Simulation summary

When an ordered alloy with Ag on 1 of 16 Mo sites in Mo (space group Im-3m) (neutral Mo15Ag cell of symmetry Pm-3m, in tension along [100], other stresses relaxed) is calculated with r2SCAN, the interatomic distance for the most elongated Mo–Mo neighbor pair under 11.2% tensile strain is 3.646 Å, the interatomic distance for the most elongated Mo–Mo neighbor pair under 12.5% tensile strain is 3.703 Å, the interatomic distance for the most elongated Mo–Mo neighbor pair under 13.8% tensile strain is 3.759 Å and the interatomic distance for the most elongated Mo–Mo neighbor pair under 15% tensile strain is 3.809 Å.